amorphous InGaZnO_x (In/Ga/Zn molar ratio 4/2/3), O atom (bonded to 1 In, 1 Ga and 1 Zn; 3.11 Å from the defect) at an O vacancy holding one H (charge -1; as H on metal; the missing O was bonded to 1 In, 1 Ga and 1 Zn; nearest metals Ga at 1.8 Å, Zn at 2.5 Å, In at 2.6 Å, Zn at 3.0 Å and In at 3.5 Å) by HSE06 on r²SCAN geometries (remark: such values missed their lab check; a learned potential made the glass; it may ionize in a larger cell; metals trap two of the electrons, and in HSE06 such forms are almost never as stable as charge +1) => quadrupole coupling C_Q of ¹⁷O 4.56 MHz
a-In-Zn-O (cation ratio In:Zn = 5:1), O atom (bonded to 4 In; 1.95 Å from the defect) at interstitial H (charge +1; as a hydroxyl; nearest metals In at 2.6 Å, In at 2.8 Å, In at 2.9 Å, In at 2.9 Å and In at 3.1 Å) by DFT-r2SCAN (remark: such values missed their lab check; a learned potential made the glass) => quadrupole coupling C_Q of ¹⁷O 1.80 MHz, field-gradient asymmetry η 0.23